DFT results

transition-state theory on optB88-vdW//r²SCAN+rVV10 run on amorphous HfO2 film surface with an areal OH density of 6.7/nm², reaction Hf(NMe2)4 → HfC8H24N4(H)* (in which the surface's O-H bond parts, with what it took from the surface in brackets; Hf(NMe2)4 = tetrakis(dimethylamido)hafnium) at a full inhibitor layer of benzotriazole (bound by benzotriazole + OH* → C6H4N3* + H2O; 4.2 per nm²), 1.19 nm² cell, gas at 10 Pa (remark: not checked against measurements; a product has no bond to the surface, and might desorb; includes a rearrangement of the surface; one patch of a glass that a learned potential made; other bonds change too; the inhibitors move aside, over an unknown barrier; with estimated vibrations) finished: log10 of the net rate per site in s⁻¹, ignoring competing reactions (150 °C) = -22.3, log10 of the net rate per site in s⁻¹, ignoring competing reactions (250 °C) = -19.1, log10 of the net rate per site in s⁻¹, ignoring competing reactions (350 °C) = -16.9